Computed values

At the r²SCAN level, Ga2Si2O7 in Fd-3m shows a formation energy per atom of -2.36 eV/atom.
At the PBEsol level, HfZr5AuSn in Pmm2 shows a formation energy per atom of -0.42 eV/atom.
At the LDA level, Cu2CdSnTe4 in I-42m (remark: doubtful: it includes the strain energy of another functional's geometry) shows a formation energy per atom of -0.14 eV/atom.
At the r2SCAN+D3(BJ) level, MgIn$_2$SiO$_6$ in R$\bar{3}$, rhombohedral shows a formation energy per atom of -2.37 eV/atom.